compound & space group & theory & remark & energy of formation [eV/atom] \\
\hline
Sn7S2SeTe4 & R3m & SCAN & doubtful: it includes the strain energy of another functional's geometry & -0.28 \\
NaZnSeH & R-3m & vdW-DF3-opt2 & doubtful: it includes the strain energy of another functional's geometry & -0.59 \\
NaLiTe & P-62m & N12 & - & -0.82 \\
Sr4Te2Br3Cl & Cm & r2SCAN+rVV10 & - & -2.41 \\
Mg₂RuSn & P6₃/mmc & MACE-MPA-0 (machine-learned potential) & - & -0.19 \\
Mg₄CuGa & I422 & DFT (PBEsol) & - & -0.11 \\
CaAuF5 & P-1 & vdW-DF-cx & doubtful: it includes the strain energy of another functional's geometry & -2.31 \\
Ni₅Pt₃Al₂ & Pm & PET-OMat-S (machine-learned potential) & - & -0.44 \\
In₄Al₃Sb₆As & R3m & DFT-LDA & - & -0.13 \\
HfTi₄S₄Se₆ & P3m1 & rVV10 & - & -1.25 \\
AuZnAl₄ & I4₁/amd & r2SCAN meta-GGA & - & -0.24 \\
Ti₂Ni₃ & C2/m & AM05 & doubtful: it includes the strain energy of another functional's geometry & -0.37 \\
VPd2Zn & P4/mmm & PET-OMat-S (machine-learned potential) & - & -0.37 \\
CsK2Br3 & P-3m1 & WC & - & -2.04 \\
ScInN₂ & C2/m & DFT (PBEsol) & - & -0.90 \\
In₄AlSb₅ & I-4m2 & WC & doubtful: it includes the strain energy of another functional's geometry & -0.08 \\